Computed values

Calculations on an unsupported (0001) nanosheet of 7 cation layers taken from the wurtzite polymorph of ZnO (P6_3mc) (2×2 cell, with 2 × (OH⁻ added on the positive face and H⁺ added on the negative face), doped with 1 Mg for Zn per 36 Å² cell, dopants in the outermost cation layer at the polarization's negative face) with PBEsol on r²SCAN+rVV10 geometries (remark: not checked against measurements) yield a solution energy (taking up rock-salt MgO and giving off wurtzite ZnO) of 0.230 eV per Mg.